DFT results

Q: What does r²SCAN+rVV10 give for the etch step (*Ge)2(*GeH)GeH + HCl(g) → (*Ge)2(*GeH)GeCl + H2(g) (HCl replacing H) on (2×1) Ge(100) with one hydrogen atom chemisorbed on each atom of the surface dimers (1.28 nm² cell)?
A: The Ge-Cl distance at the transition state (a bond that the reaction forms) is 2.87 Å, the H-H distance at the transition state (a bond that the reaction forms) is 0.84 Å, the Cl-H distance at the transition state (a bond that the reaction breaks) is 1.89 Å, the Ge-H distance at the transition state (a bond that the reaction breaks) is 1.92 Å and the lower bound on the transition state's imaginary frequency is 622 cm-1.

Task: estimate the r²SCAN+rVV10 result for the etch step (*Si)GeH2F + HCl(g) → *SiH + GeH2ClF(g) (HCl breaking the last Ge-Si back bond) on (111)-oriented silicon in which every top surface atom carries one H atom (1.15 nm² cell).
Answer: Ge-Cl distance at the transition state (a bond that the reaction forms) 2.61 Å, Si-H distance at the transition state (a bond that the reaction forms) 1.79 Å, Cl-H distance at the transition state (a bond that the reaction breaks) 1.81 Å, Ge-Si distance at the transition state (a bond that the reaction breaks) 2.69 Å and lower bound on the transition state's imaginary frequency 726 cm-1

Task: estimate the r²SCAN+rVV10 result for the etch step (*Si)2GeCl2 + Cl2(g) → (*Si)GeCl3 + *SiCl (Cl2 breaking the Ge-Si back bond; once the site has reacted with 1 Cl2) on Si0.5Ge0.5(100)-(2×1), with one Cl on each dimer atom (at a site where one Ge atom starts bonded to Cl at 2.14, Cl at 2.24, Si at 2.37, Si at 2.46 Å, 1.22 nm² cell) (remark: includes the strain of a crowded layer; one random arrangement of the alloy).
Answer: Ge-Cl distance at the transition state (a bond that the reaction forms) 4.43 Å, Si-Cl distance at the transition state (a bond that the reaction forms) 2.99 Å, Cl-Cl distance at the transition state (a bond that the reaction breaks) 2.09 Å, Ge-Si distance at the transition state (a bond that the reaction breaks) 2.72 Å and lower bound on the transition state's imaginary frequency 46 cm-1